First-principles data

Sc3Pd2Ag (space group P4/mmm) / r2SCAN / average volume per atom 19 A^3/atom
monoclinic BaSrCu (space group Pm, #6) / r2SCAN+rVV10 / average volume per atom 43 A^3/atom
monoclinic Sr3Pd2Sn3 (space group C2/m, #12) / r2SCAN / average volume per atom 28 A^3/atom
orthorhombic BaZnOSe (space group Cmcm, #63) / r2SCAN / average volume per atom 21 A^3/atom
orthorhombic Ni12AlB5 (space group Immm, #71) / r2SCAN / average volume per atom 9 A^3/atom
La2RhIrGa4 (space group Amm2) / r2SCAN / average volume per atom 20 A^3/atom
orthorhombic La3Si5 (space group Cmcm, #63) / r2SCAN / average volume per atom 23 A^3/atom
Hf2Mn3Si (space group C2/m) / r2SCAN / average volume per atom 15 A^3/atom